Calculations on Ti10Ga6N (P-31m) with r2SCAN meta-GGA yield a DOS near EF (about ±0.4 eV) of 0.840 states/eV per atom.

Calculations on a neutral missing Se atom (VSe) in Sc2AsSe (P4/mmm, no. 123) (32-atom supercell) with HSE06 hybrid DFT yield a DOS near EF (about ±0.4 eV) of 0.329 states/eV per atom.